{"formula": "Ga-Zn-O in the amorphous phase (Ga:Zn at. ratio 1:5)", "case": "Zn atom (with a share of the trapped electrons; neighbours O at 1.94, 2.07 and 2.16 Å; nearest metal Zn at 2.45 Å; 4.13 Å from the defect) at interstitial H (charge -1; as a hydroxyl; nearest metals Zn at 2.5 Å, Zn at 2.6 Å, Zn at 2.7 Å, Zn at 2.8 Å and Zn at 2.9 Å)", "xc": "DFT (r2SCAN)", "remark": "such values missed their lab check; a learned potential made the glass; metals trap two of the electrons, and in HSE06 such forms are almost never as stable as charge +1; includes a lasting rearrangement of the glass; the sign means little, as η is near 1", "⁶⁷Zn quadrupole coupling C_Q (eQV_zz/h) [MHz]": -21.7, "asymmetry ηQ of the quadrupole coupling tensor": 0.92}